crystal  system  method  remark  result
initially clean Cu(111) after adsorption of 1.5 N atoms per nm²  reaction 1/2 N2(g) → N(surface), 0.66 nm² supercell  r²SCAN+rVV10  this method missed its lab check  mean ΔE_rxn from zero up to this coverage 1.22 eV
Si(111):H with one H on every top-layer Si atom, plus 5.2 adsorbed H per nm²  reaction 1/2 H2(g) → H(surface), 1.15 nm² supercell  rev-vdW-DF2//r²SCAN+rVV10  r2SCAN+rVV10 missed its lab check on metals; a rebuilt layer, which a real surface needn't reach  mean ΔE_rxn from zero up to this coverage 0.11 eV; incremental reaction energy, averaged from 3.5 per nm² up to this coverage -0.21 eV
reconstructed fluorinated monoclinic HfO2(-111) surface bearing F, after replacement of 3.1 O atoms per nm² with 2 F each  reaction O(surface) + F2(g) → 2 F(surface) + 1/2 O2(g), 1.31 nm² supercell  RPBE//r²SCAN+rVV10  not checked against measurements; a rebuilt layer, which a real surface needn't reach  mean ΔE_rxn from zero up to this coverage -4.07 eV